First-principles data

r2SCAN+rVV10 run on CsRb₃K₄Br₈ [R3̄m, No. 166] finished: magnitude of the Rb quadrupole coupling constant = 4.22 MHz, highest zero-field quadrupole resonance frequency of the Rb nuclei = 2.22 MHz
DFT (r2SCAN) run on MnIrPtAl [I4̄m2, No. 119] finished: magnitude of the Al quadrupole coupling constant = 0.606 MHz, highest zero-field quadrupole resonance frequency of the Al nuclei = 0.182 MHz
DFT (r2SCAN) run on Ta₄NbCr [P4/mmm, No. 123] finished: magnitude of the Cr quadrupole coupling constant = 2.28 MHz, highest zero-field quadrupole resonance frequency of the Cr nuclei = 1.14 MHz
r2SCAN+rVV10 run on RbScSiSe₄ [P2₁/m, No. 11] finished: magnitude of the Sc quadrupole coupling constant = 16.5 MHz, highest zero-field quadrupole resonance frequency of the Sc nuclei = 3.32 MHz, Vzz(Si) = 0.94 ×10²¹ V/m², asymmetry parameter η of the Si EFG tensor = 0.84
DFT (r2SCAN) run on Ca4CuIn [C2/c] finished: magnitude of the In quadrupole coupling constant = 138 MHz, highest zero-field quadrupole resonance frequency of the In nuclei = 22.2 MHz
DFT (r2SCAN) run on Ti2Rh3Zn2 [C2/m] finished: magnitude of the Zn quadrupole coupling constant = 11.8 MHz, highest zero-field quadrupole resonance frequency of the Zn nuclei = 3.20 MHz
DFT (r2SCAN) run on Hf₂Mn₃Al [R3̄m, No. 166] finished: magnitude of the Mn quadrupole coupling constant = 25.9 MHz, highest zero-field quadrupole resonance frequency of the Mn nuclei = 7.45 MHz, Vzz(Al) = -1.01 ×10²¹ V/m², asymmetry parameter η of the Al EFG tensor = 0.13, magnitude of the Al quadrupole coupling constant = 3.58 MHz, highest zero-field quadrupole resonance frequency of the Al nuclei = 1.07 MHz
r2SCAN+U+rVV10 run on MoBr₃ [P6₃/mcm, No. 193] finished: magnitude of the Br quadrupole coupling constant = 213 MHz, highest zero-field quadrupole resonance frequency of the Br nuclei = 108 MHz
DFT (r2SCAN) run on SrPt₂ZnGa [I4̄m2, No. 119] finished: magnitude of the Zn quadrupole coupling constant = 4.38 MHz, highest zero-field quadrupole resonance frequency of the Zn nuclei = 1.31 MHz, Vzz(Ga) = -0.96 ×10²¹ V/m², asymmetry parameter η of the Ga EFG tensor = 0.00, magnitude of the Ga quadrupole coupling constant = 3.96 MHz, highest zero-field quadrupole resonance frequency of the Ga nuclei = 1.98 MHz
DFT (r2SCAN) run on KTi₂SbO₆ [C2/c, No. 15] finished: magnitude of the Ti quadrupole coupling constant = 23.0 MHz, highest zero-field quadrupole resonance frequency of the Ti nuclei = 4.75 MHz, Vzz(Sb) = -34.0 ×10²¹ V/m², asymmetry parameter η of the Sb EFG tensor = 0.11, magnitude of the Sb quadrupole coupling constant = 447 MHz, highest zero-field quadrupole resonance frequency of the Sb nuclei = 134 MHz
r2SCAN+rVV10 run on C₁₇H₁₃CuIN₃S [P1̄, No. 2] finished: magnitude of the S quadrupole coupling constant = 32.0 MHz, highest zero-field quadrupole resonance frequency of the S nuclei = 16.2 MHz, Vzz(I) = 19.9 ×10²¹ V/m², asymmetry parameter η of the I EFG tensor = 0.27, magnitude of the I quadrupole coupling constant = 332 MHz, highest zero-field quadrupole resonance frequency of the I nuclei = 98.1 MHz
DFT (r2SCAN) run on Ti₂TaNbC₄ [P2/m, No. 10] finished: magnitude of the Nb quadrupole coupling constant = 7.47 MHz, highest zero-field quadrupole resonance frequency of the Nb nuclei = 1.24 MHz